Simulation summary

When GeKSe3Tl in C2/m is calculated with r2SCAN+rVV10, the effective mass of electrons along the crystallographic b axis is 0.57 m_e, the effective mass m_n* for electrons 10° away from [10−1] is 1.2 m_e and the effective mass m_n* for electrons 10° away from [101] is 2.6 m_e.
When Cu2La2O2SSe in P4mm is calculated with r²SCAN, the m_n* parallel to the (001) plane is 0.45 m_e and the electron effective mass along c is 4.1 m_e.
When Li4Y3InS8 in R-3m is calculated with r²SCAN, the m_n* parallel to the (001) plane is 0.28 m_e and the electron effective mass along c is 0.86 m_e.
We ran r2SCAN+rVV10 on C6H16I2N2Pd in C2/c and found that its effective mass m_n* for electrons 12° away from [101] is 0.82 m_e, its effective mass of electrons along the crystallographic b axis is 1.2 m_e and its effective mass m_n* for electrons 4° away from [10−1] is 12 m_e.
We ran r²SCAN on MoO3 in P4/nmm and found that its m_n* parallel to the (001) plane is 0.16 m_e.
We ran r2SCAN+rVV10 on PbCl2-type Cl2Sn and found that its effective mass of electrons along the crystallographic b axis is 0.42 m_e, its electron m* (∥ a) is 1.8 m_e and its electron effective mass along c is 1.9 m_e.
When CaBi2O4 in Imma is calculated with r²SCAN, the effective mass of electrons along the crystallographic b axis is 0.57 m_e, the electron effective mass along c is 0.83 m_e and the electron m* (∥ a) is 0.98 m_e.
When La5O12Re2 in C2/m is calculated with r²SCAN, the effective mass of electrons along the crystallographic b axis is 2.7 m_e and the electron m* (∥ a) is 5.8 m_e.
We ran r²SCAN on Na4Pm3PuS8 in R-3m and found that its m_n* parallel to the (001) plane is 5.5 m_e.
We ran r2SCAN+rVV10 on C14H4N4O2S2 in P21/c and found that its electron m* (∥ a) is 2.4 m_e and its effective mass of electrons along the crystallographic b axis is 4.2 m_e.
When Ca3Hf2N6Pu in C2/m is calculated with r²SCAN, the electron effective mass at 18° from the normal to the ab plane is 0.24 m_e, the effective mass of electrons along the crystallographic b axis is 0.34 m_e and the effective mass m_n* for electrons 18° away from the a axis is 0.58 m_e.
When O6ScSr2W in R-3 is calculated with r2SCAN+U, the m_n* parallel to the (001) plane is 0.97 m_e and the electron effective mass along c is 0.80 m_e.
We ran r2SCAN+rVV10 on C15H18N2O in P1 and found that its effective mass m_n* for electrons 4° away from the a axis is 1.7 m_e and its effective electron mass along a direction 5° from [010] is 1.9 m_e.
When O4Rb2Re in C2/m is calculated with r²SCAN, the effective mass of electrons along the crystallographic b axis is 3.2 m_e, the electron effective mass at 21° from the normal to the ab plane is 10 m_e and the effective mass m_n* for electrons 2° away from [10−1] is 13 m_e.
When RbCuFe2Br8 in C2/m is calculated with r2SCAN+U+rVV10, the effective mass of electrons along the crystallographic b axis is 1.2 m_e.
When Pb4S4SnTe in R3m is calculated with r2SCAN+rVV10, the m_n* parallel to the (001) plane is 0.18 m_e and the electron effective mass along c is 0.17 m_e.
When C24H18N4O6PdS2 in P-1 is calculated with r2SCAN+rVV10, the effective mass m_n* for electrons 4° away from the a axis is 3.6 m_e and the effective electron mass along a direction 25° from [010] is 17 m_e.
When Ba2Mg3H10 in C2/m is calculated with r²SCAN, the effective mass of electrons along the crystallographic b axis is 0.55 m_e, the m_e* (9° from [001]) is 0.58 m_e and the CB effective mass m_e* at 9° from the a* direction is 1.3 m_e.
When Cl9Cr2KRb3 in P-3m1 is calculated with r2SCAN+U+rVV10, the m_n* parallel to the (001) plane is 1.4 m_e and the electron effective mass along c is 2.6 m_e.
We ran r²SCAN on 1212-type Ba2Cu2O7PrTl and found that its m_n* parallel to the (001) plane is 0.64 m_e.
We ran r²SCAN on Cd2LaLiO4 in Cmcm and found that its electron effective mass along c is 0.28 m_e, its electron m* (∥ a) is 0.30 m_e and its effective mass of electrons along the crystallographic b axis is 0.41 m_e.
When C14H14BrNO2 in Cc is calculated with r2SCAN+rVV10, the effective mass m_n* for electrons 10° away from the a axis is 2.7 m_e, the electron effective mass at 10° from the normal to the ab plane is 11 m_e and the effective mass of electrons along the crystallographic b axis is 40 m_e.
When Ca2OTe in P4/nmm is calculated with r²SCAN, the m_n* parallel to the (001) plane is 0.27 m_e and the electron effective mass along c is 1.4 m_e.
We ran r²SCAN on Cs3Rb3ZnF8 in R-3m and found that its m_n* parallel to the (001) plane is 0.59 m_e and its electron effective mass along c is 0.70 m_e.
We ran r2SCAN+U on CrF6MgRb in Imma and found that its effective mass of electrons along the crystallographic b axis is 0.89 m_e.
When CaMgS8Sc4 in R3m is calculated with r²SCAN, the m_n* parallel to the (001) plane is 0.83 m_e and the electron effective mass along c is 1.0 m_e.
When CsCeHgBr6 in P312 is calculated with r2SCAN+rVV10, the m_n* parallel to the (001) plane is 1.0 m_e and the electron effective mass along c is 1.2 m_e.
We ran r²SCAN on BiLuO4 in P2/c and found that its effective mass m_n* for electrons 2° away from the a axis is 0.23 m_e, its effective mass of electrons along the crystallographic b axis is 0.40 m_e and its electron effective mass at 2° from the normal to the ab plane is 0.41 m_e.
We ran r2SCAN+rVV10 on Nb2O7SrTl2 in C2/m and found that its electron m* (∥ a) is 0.39 m_e and its effective mass of electrons along the crystallographic b axis is 0.45 m_e.
We ran r2SCAN+rVV10 on C4H2P2OCl4 in P-421m and found that its m_n* parallel to the (001) plane is 4.6 m_e.
When CuF7Ru in Imma is calculated with r²SCAN, the effective mass of electrons along the crystallographic b axis is 12 m_e, the electron m* (∥ a) is 27 m_e and the electron effective mass along c is 29 m_e.
When Ho2S4Sr in Pnma is calculated with r²SCAN, the effective mass of electrons along the crystallographic b axis is 0.30 m_e, the electron effective mass along c is 0.67 m_e and the electron m* (∥ a) is 1.1 m_e.